Simulation summary

LiZnCl3 (space group Cmc21) by r2SCAN+rVV10 => net magnetic moment μ 0.00 μ_B/atom
Mn3Si (space group I4mm) by r²SCAN => net magnetic moment μ 0.00 μ_B/atom